Calculated properties

Ag$_{2}$In [Immm, orthorhombic] by PBEsol+D3(BJ) → density of states within about 0.2 eV of the Fermi energy 0.276 states/eV per atom
WRu3Si4 [R3], +1.5% shear strain between [11-20] and [1-100] by HSE → density of states within about 0.2 eV of the Fermi energy 0.325 states/eV per atom, ΔE vs. the undeformed cell 1.277 meV atom⁻¹, shear stress σ$_{s}$ 2.046 GPa